DFT results

Task: estimate the hybrid DFT (HSE06) result for a pair made of a H interstitial defect and an O vacancy defect in rhombohedral LaAlO₃ (remark: the atom fills the vacancy).
Answer: complex binding energy for v_O⁰ + Hᵢ¹⁺ → (v_O-Hᵢ)¹⁺ (energy released on pairing) 3.70 eV

Task: estimate the hybrid DFT (HSE06) result for a pair made of N at the O position and F at the O position in low quartz (SiO₂).
Answer: complex binding energy for Fermi energy at the valence band edge (energy released on pairing) -0.70 eV